First-principles data

With LDA, we obtain for ordered Sn0.375Si0.625 (space group P3m1) (remark: doubtful) a N(E) within ~0.4 eV of EF of 0.178 states/eV per atom.
With PBEsol, we obtain for a (110)-oriented surface of TiVC (space group I-42d) (7.3 Å film) a net spin moment of 0.19 μB/atom.
Calculations on La4AuAg2Ga (space group R-3m) with HSE06 yield a N(E) within ~0.2 eV of EF of 0.660 states/eV per atom.
Calculations on a (11-20)-oriented surface of CoPt3 (space group R-3m) (13.6 Å film) with MACE-MPA-0 (machine-learned potential) yield a surface energy of 2.18 J m-2.
With r²SCAN, we obtain for Ba4GeBr4 (space group C2/m) a conduction-band effective mass of 0.56 m0.
With LDA, we obtain for a (0001)-oriented surface of Co4Cu (space group R-3m) (10.1 Å film) a net spin moment of 1.29 μB/atom.
With r²SCAN, we obtain for Ni3In4 (space group C2/m) a N(E) within ~0.2 eV of EF of 0.526 states/eV per atom.
With HSE06, we obtain for a Co_Cd center in chalcopyrite cadmium germanium phosphide (space group I-42d) (1 in 10) a unit-cell parameter a of 5.723 Å, a cell length c of 10.84 Å, a mean dopant–neighbour distance over the 4 closest atoms of 2.390 Å and a relative change in volume per atom of -1.321 %.
Calculations on ordered Hf0.75Ti0.25P (space group P3m1) with r²SCAN-L yield a N(E) within ~0.2 eV of EF of 0.313 states/eV per atom.
Calculations on a (10-11)-oriented surface of PdAu2 (space group R-3m) (8.6 Å film) with HSE06 (remark: doubtful: it includes the strain energy of another functional's geometry) yield a surface energy of 1.26 J m-2.
With HSE06, we obtain for a neutral Co vacancy in CoNiAs (space group P-62m) (27-atom cell) a N(E) within ~0.4 eV of EF of 0.271 states/eV per atom.
Calculations on the (10-11) surface of Pt6Ga8Si (space group R-3) (11.7 Å film) with PBEsol yield a WF of 4.70 eV.
With PBEsol+DMFT, we obtain for a neutral H vacancy in SrNiH6 (space group R-3m) (32-atom cell) a maximum dynamically screened moment of a d shell in the paramagnetic state of 0.267 μB and a maximum equal-time d-shell moment of 0.949 μB.
Calculations on ordered Hf0.5Zr1.5TaWSi2 (space group Pm) with r²SCAN yield an E_form of -0.76 eV/atom.
Calculations on CaLa4N4 (space group I4/m) with HSE06 yield a N(E) within ~0.2 eV of EF of 0.423 states/eV per atom.
With LDA, we obtain for a (110)-oriented surface of Ag9Cu (space group P4/m) (9.0 Å film) a WF of 4.38 eV.
With r²SCAN, we obtain for Lu3NiGa2Ge3 (space group P-62m) a mean atomic volume of 18.4 Å^3/atom.
Calculations on a (010)-oriented surface of RhSbO4 (space group P2_1/c) (9.2 Å film) with MS-PBEl (remark: doubtful: it includes the strain energy of another functional's geometry) yield a surface energy of 1.21 J m-2.
Calculations on a Sn_In center (site 1 of 3) in In3Ga3P2Sb4 (space group Cm) (1 in 9) with r²SCAN yield a substitutional energy of 0.51 eV.
Calculations on a v_Ti⁰ center (3-fold site) in Ti3Ta2Al2C3 (space group R-3m) (40-atom cell, from the pure elements) with PBEsol yield a defect formation enthalpy ΔHf of 6.21 eV.
With r²SCAN, we obtain for a (001)-oriented surface of scheelite-type lithium scandium tetrafluoride (7.5 Å film) a CBM depth below vacuum of 2.97 eV.
With PBEsol+SOC, we obtain for a (100)-oriented surface of FePt2Ga (space group I4/mmm) (3.9 Å film) a WF of 4.99 eV.
With HISS, we obtain for a neutral Au vacancy in LaHfAu2Ga2 (space group Amm2) (24-atom cell) (remark: doubtful: the average over energy may be far from the value at the Fermi level itself, and can even change the other way) a N(E) within ~0.4 eV of EF of 0.516 states/eV per atom.
Calculations on a Ta_Co⁰ center in TaCo2Cu (space group P4/mmm) (32-atom cell, from the pure elements) with PBEsol yield a defect formation enthalpy ΔHf of 2.06 eV.
With PBEsol, we obtain for CoGaGe (space group Pnma) an E_form of -0.24 eV/atom.
Calculations on a neutral Sc vacancy in Sc4TiAs5 (space group I4/m) (40-atom cell, from the pure elements) with r²SCAN+rVV10 yield a defect formation enthalpy ΔHf of 4.52 eV.
With PBEsol, we obtain for a (11-20)-oriented surface of GaBNP (space group P3m1) (6.4 Å film) an E_vac − E_VBM of 5.35 eV.
With r²SCAN, we obtain for a (010)-oriented surface of Au2GaTe3 (space group Cc) (19.7 Å film) a surface energy of 0.30 J m-2.
Calculations on a Mg_Au⁰ center in Mg3Pt2Au (space group P4/mmm) (54-atom cell, from the pure elements) with vdW-DF-cx (remark: doubtful: it includes the strain energy of another functional's geometry) yield a defect formation enthalpy ΔHf of 0.98 eV.
Calculations on a (10-10)-oriented surface of BaRuV2O8 (space group P-3m1) (4.8 Å film) with r²SCAN yield an E_vac − E_VBM of 5.11 eV.
With LDA, we obtain for a (10-10)-oriented surface of ScCu3Ga2 (space group P6_3/mmc) (10.7 Å film) a WF of 4.79 eV.
Experimentally, undoped BP (zinc blende, F-43m) has a band gap of 2.0 eV. Calculations on a P_i⁰ center in wurtzite boron phosphide (36-atom cell) with r²SCAN yield a theoretical largest gap near EF of 0.262 eV and a theoretical occupied-unoccupied gap of 0.000 eV.